Simulation summary

GGA-PBEsol predicts that Sr4Sc4In3Ga [I4mm] (+2% uniaxial strain along [110]) has a frequency of the lowest Γ-point optical mode (negative values denote imaginary frequencies) of 56.02 1/cm.
r²SCAN predicts that Pt3Pd [No. 139] (+3% (001) biaxial strain) has a frequency of the lowest Γ-point optical mode (negative values denote imaginary frequencies) of 110.5 1/cm.
HISS gives ZrTi2InB [No. 123] a frequency of the lowest Γ-point optical mode (negative values denote imaginary frequencies) of 122.9 1/cm.
GGA-PBEsol gives CaAg2SiS4 [No. 23] a frequency of the lowest Γ-point optical mode (negative values denote imaginary frequencies) of 52.54 1/cm.
SevenNet-0+D3(BJ) (machine-learned potential) gives HfTiGe2O8 [No. 8] a frequency of the lowest Γ-point optical mode (negative values denote imaginary frequencies) of 87.13 1/cm.
r²SCAN gives magnesium pyrovanadate (Mg2V2O7) [No. 12] (remark: doubtful: two programs disagree under PBEsol) a frequency of the lowest Γ-point optical mode (negative values denote imaginary frequencies) of 96.68 1/cm.
HSE gives vanadium digermanide (VGe2) [No. 139] a frequency of the lowest Γ-point optical mode (negative values denote imaginary frequencies) of 169.6 1/cm.
GFN1-xTB (tight binding) gives ordered Si0.4375Ge0.5625 [No. 156] a frequency of the lowest Γ-point optical mode (negative values denote imaginary frequencies) of 30.72 1/cm.
HSE gives InYO2 [No. 194] (in the unit cell of InBiO2) a frequency of the lowest Γ-point optical mode (negative values denote imaginary frequencies) of 49.26 1/cm.
rVV10 gives GaAl3SeTe5 [Pm] a frequency of the lowest Γ-point optical mode (negative values denote imaginary frequencies) of 19.54 1/cm.
PET-OMat-S (machine-learned potential) predicts that Fe2CoPtNi2 [No. 99] ((110) biaxial strain, ε∥ = -2.4%, ε⊥ = 0) has a frequency of the lowest Γ-point optical mode (negative values denote imaginary frequencies) of 89.37 1/cm.
GGA-PBEsol predicts that Sn2Cd3S2Te3 [No. 166] has a frequency of the lowest Γ-point optical mode (negative values denote imaginary frequencies) of 35.37 1/cm.
r²SCAN predicts that YZrFeAl3 [R3m] has a frequency of the lowest Γ-point optical mode (negative values denote imaginary frequencies) of 126.4 1/cm.
GGA-PBEsol predicts that Ca2NF [R-3m] has a frequency of the lowest Γ-point optical mode (negative values denote imaginary frequencies) of 133.4 1/cm, an average lattice thermal conductivity at room temperature of 4.992 W/mK, a κph(300 K) perpendicular to the c axis of 6.021 W/mK, a lattice thermal conductivity parallel to c (300 K) of 2.935 W/mK and an average κL at room temperature (isotopically pure) of 5.041 W/mK.
PET-OMat-S (machine-learned potential) gives scandium vanadate (ScVO4) [No. 13] a frequency of the lowest Γ-point optical mode (negative values denote imaginary frequencies) of 82.39 1/cm.
GGA-PBEsol predicts that Pt3AuInSn [No. 156] has a frequency of the lowest Γ-point optical mode (negative values denote imaginary frequencies) of 39.33 1/cm.
HISS+SOC predicts that Ca2ZnWO6 [I4/m] has a frequency of the lowest Γ-point optical mode (negative values denote imaginary frequencies) of -139.7 1/cm.
SevenNet-0 (machine-learned potential) gives LiGaSSe [No. 24] a frequency of the lowest Γ-point optical mode (negative values denote imaginary frequencies) of 81.20 1/cm.
GGA-PBEsol predicts that CsRb3AuICl2 [No. 6] has a frequency of the lowest Γ-point optical mode (negative values denote imaginary frequencies) of 24.07 1/cm, an average ε∞ of 2.889 and a static refractive index n(0) averaged over directions of 1.700.
GGA-PBEsol predicts that MgSc2GeO6 [P-3m1] (-0.8% biaxial strain in the (0001) plane) has a frequency of the lowest Γ-point optical mode (negative values denote imaginary frequencies) of 46.30 1/cm.
HISS predicts that CeSnO4 [No. 123] (-3% (001) biaxial strain) has a frequency of the lowest Γ-point optical mode (negative values denote imaginary frequencies) of -308.0 1/cm.
PET-OMAD-S (machine-learned potential) predicts that ScRhCuAl [F-43m] has a frequency of the lowest Γ-point optical mode (negative values denote imaginary frequencies) of 120.2 1/cm.
PET-MAD-S 1.6 (machine-learned potential) gives germanium carbide (GeC) [No. 44] a frequency of the lowest Γ-point optical mode (negative values denote imaginary frequencies) of 173.8 1/cm.
r²SCAN predicts that CoNiW2As4 [P-3m1] (on the lattice of CoNiW2P4) has a frequency of the lowest Γ-point optical mode (negative values denote imaginary frequencies) of 108.8 1/cm.